DFT results

Q: What does PET-OMAD-S (machine-learned potential) give for rhombohedral Ag3SbTe3 [R3c]?
A: The cell volume per atom is 27.5 Å3/atom.